First-principles data

According to hybrid DFT (HSE06), AgCuF6 in R-3 has a volume of 12.9 Å³ per atom. At the hybrid DFT (HSE06) level, Sr2Y2O5 in C2/m (at the lattice parameters of Sr2Sc2O5) shows a calculated smallest direct gap of 4.695 eV. At the DFT (PBEsol) level, ZrAuZn4 in P6/mmm (+1.6% biaxial strain parallel to (11-20), zero out-of-plane strain) shows a lowest optical phonon at the zone centre (negative if imaginary) of 65.13 cm⁻¹. At the OFR2 level, WPt2Ni in I4/mmm shows a formation energy of -0.25 eV per atom. According to r2SCAN-L, Ba2HfS2Te2 in I4/mmm has an electron effective mass of 0.31 electron masses. At the DFT (PBEsol) level, Hf3ZrO2S2 in P3m1 (remark: without LO-TO splitting) shows a highest zone-center phonon of 396 cm⁻¹. At the HISS+SOC level, Mg2Zn3S3Se2 in R3m shows a volume of 22.0 Å³ per atom. According to PET-MAD-S 1.6+D3(BJ) (machine-learned potential), BaMgAsF in P4/nmm has a volume of 22.7 Å³ per atom. According to DFT (PBEsol), Sn4SSe2Te in R3m has a formation energy of -0.41 eV per atom. At the HSEsol level, TaVNbRu in P4mm (at the lattice parameters of TaVMoRu) shows a calculated band gap of 0.00 eV. At the DFT (r2SCAN) level, Mg7S2Se2Te3 in C2/m shows a density of 4.154 g/cm³, a mean distance to the nearest neighbour of 2.717 Å, a lattice constant a of 17.39 Å, a lattice constant b of 3.940 Å, a lattice constant c of 9.770 Å and a β of the conventional cell of 112.2 °. At the HSE12 level, SnGe4Pb in P3m1 shows a calculated band gap of 0.00 eV. At the DFT (r2SCAN) level, InGaSbAs in P3m1 (remark: without LO-TO splitting) shows a highest zone-center phonon of 250 cm⁻¹. According to DFT (PBEsol), Cs2TlVSe4 in I-42m has a bulk modulus of 18 GPa. At the DFT (PBEsol) level, Rb2AuF in R-3m shows a hole mass (harmonic mean over directions) of 1.909 m_e, a shear modulus (Hill average) of 7.71 GPa, a Young's modulus (Hill average) of 20.26 GPa, an elastic constant C11 of 24.17 GPa and an elastic constant C12 of 11.71 GPa. According to WC, Zr2InN MAX phase (biaxially strained by +0.75% in the (0001) plane) has a density of states within about 0.2 eV of the Fermi level of 0.429 states/eV per atom. According to hybrid DFT (HSE06), CdGa4P4Se in R3m (at the lattice parameters of CdGa4As4Se) has a calculated smallest direct gap of 1.491 eV. According to BEEF-vdW, Ca2HfZrP4 in P2/m has a volume of 21.2 Å³ per atom. At the hybrid DFT (HSE06) level, Ni5SiAs in P4/mmm (+1% uniaxial strain along [001], other dimensions held) shows a calculated band gap of 0.00 eV. According to B3LYP, CaInO6I in P312 has a calculated band gap of 4.16 eV. At the r2SCAN+D3(BJ) level, Bi3AsSe6 in R3m shows a calculated smallest direct gap of 0.367 eV. According to DFT (PBEsol), SrZnOTe in P63mc (biaxially strained by +1.5% in the (10-10) plane) has a lowest optical phonon at the zone centre (negative if imaginary) of 36.08 cm⁻¹, a mean electronic relative permittivity of 6.173 and a long-wavelength refractive index (mean over directions) of 2.485. According to vdW-DF3-opt2, HgZnPb2Bi4 in I-4 has a density of states within about 0.2 eV of the Fermi level of 0.254 states/eV per atom. According to DFT (PBEsol), MgHf2Sn in P4/mmm has a resistivity times mean free path, ρλ (mean over directions) of 10.72 10⁻¹⁶ Ω m², a resistivity times mean free path, ρλ (in the basal plane) of 9.996 10⁻¹⁶ Ω m², a resistivity times mean free path, ρλ (along c) of 12.52 10⁻¹⁶ Ω m², a Poisson's ratio (Hill average) of 0.272, a longitudinal speed of sound in a polycrystal of 4.093 km/s and a transverse speed of sound in a polycrystal of 2.292 km/s.